Q: What does r2SCAN on r2SCAN+rVV10 geometries give for a C atom (in C6H10; bonded to 2 H and 2 C; one of 2 alike) of reacted 3-hexyne (turned into C7H13 (with CH3 from the slab, on Si)) on amorphous SiO2 bearing 4.1 silicon-bound CH3 groups per square nanometer (surface coverage 0.69 nm⁻²) (remark: one small patch, and a learned potential made the glass; other products may be lower)?
A: The Bader charge on C in the ground state is 0.05 e, the QTAIM charge of C in the presence of the core hole, including the hole's charge is -1.11 e, the increase in the adsorbate's Bader electron population with the core hole (an overestimate of the charge transfer) is 0.24 and the spread of initial-state C 1s binding-energy shifts over like sites (maximum minus minimum) is 0.19 eV.

Task: estimate the r2SCAN on r2SCAN+rVV10 geometries result for a C atom (bonded to H and 2 C, and to Si of the surface; one of 3 alike) of intact adsorbed benzene on clean NiSi(010) slab (Miller indices referred to the Pnma cell with b shortest) (surface coverage 0.89 nm⁻²) (remark: the thin slab distorts; the surface is metastable, as it has a lower form).
Answer: Bader charge on C in the ground state -0.51 e, QTAIM charge of C in the presence of the core hole, including the hole's charge -1.37 e, increase in the adsorbate's Bader electron population with the core hole (an overestimate of the charge transfer) 0.70 and spread of initial-state C 1s binding-energy shifts over like sites (maximum minus minimum) 0.35 eV

Q: What does r2SCAN on r2SCAN+rVV10 geometries give for a C atom (bonded to O and W, and to 2 Ru of the surface) of intact adsorbed W(CO)6 on bare Ru(0001) surface (surface coverage 0.99 nm⁻²) (remark: at best metastable, as a reacted form is lower)?
A: The Bader charge on C in the ground state is 0.55 e, the QTAIM charge of C in the presence of the core hole, including the hole's charge is -0.14 e and the increase in the adsorbate's Bader electron population with the core hole (an overestimate of the charge transfer) is 1.05.

Task: estimate the r2SCAN on r2SCAN+rVV10 geometries result for a C atom (in C3H5O2; bonded to 3 H and C) of reacted EtCOOH (split into C3H5O2 (on Ta) and H (on Ta)) on bare cubic TaN(100), distorted (coverage 0.65 per nm²) (remark: the thin slab distorts; the surface is metastable, as it has a lower form; other products may be lower; the hole is probably overscreened in this small cell; a charge-transfer final state, so the main line may lie higher).
Answer: QTAIM charge of C in the presence of the core hole, including the hole's charge -1.15 e and increase in the adsorbate's Bader electron population with the core hole (an overestimate of the charge transfer) 0.54

Q: What does r2SCAN on r2SCAN+rVV10 geometries give for a C atom (bonded to 3 H and C) of intact adsorbed EtCOOH on bare (0001) surface of α-Al2O3 (surface coverage 0.73 nm⁻²) (remark: at best metastable, as a reacted form is lower)?
A: The Bader charge on C in the ground state is 0.02 e, the QTAIM charge of C in the presence of the core hole, including the hole's charge is -1.08 e and the increase in the adsorbate's Bader electron population with the core hole (an overestimate of the charge transfer) is 0.08.

Q: What does r2SCAN on r2SCAN+rVV10 geometries give for a C atom (in C6H5S; bonded to H and 2 C) of reacted PhSH (split into C6H5S (on Co) and H (on Co)) on bare Co(0001) surface (surface coverage 1.19 nm⁻²) (remark: other products may be lower)?
A: The Bader charge on C in the ground state is -0.21 e, the QTAIM charge of C in the presence of the core hole, including the hole's charge is -1.24 e and the increase in the adsorbate's Bader electron population with the core hole (an overestimate of the charge transfer) is 0.83.

Q: What does r2SCAN on r2SCAN+rVV10 geometries give for a C atom (bonded to 3 H and C; 2.7 Å above the adsorbate-free surface's top heavy atom) of intact adsorbed Ru(EtCp)2 on Ir(111), with a quarter layer of O in fcc hollows (2×2) (coverage 0.98 per nm²) (remark: partly dissociated, with a bond stretched by over 18%; the hole is probably overscreened in this small cell)?
A: The QTAIM charge of C in the presence of the core hole, including the hole's charge is -1.10 e and the increase in the adsorbate's Bader electron population with the core hole (an overestimate of the charge transfer) is 0.34.

Q: What does r2SCAN on r2SCAN+rVV10 geometries give for a C atom (in C4H10AlO; bonded to H, O and 2 C) of reacted AlMe2(OiPr) (split into C4H10AlO (on Al and Ru) and CH3 (on Ru)) on bare RuAl(110) (coverage 1.00 per nm²) (remark: other products may be lower)?
A: The Bader charge on C in the ground state is 0.55 e, the QTAIM charge of C in the presence of the core hole, including the hole's charge is -0.57 e and the increase in the adsorbate's Bader electron population with the core hole (an overestimate of the charge transfer) is 0.51.